Computed values

| Crystal | Case | Functional | Dipole moment [D] |
|---|---|---|---|
| gaseous Ni(MeCp)2 | name: bis(methylcyclopentadienyl)nickel | ωB97M-V without VV10//ωB97X-D3(BJ) | 0.44 |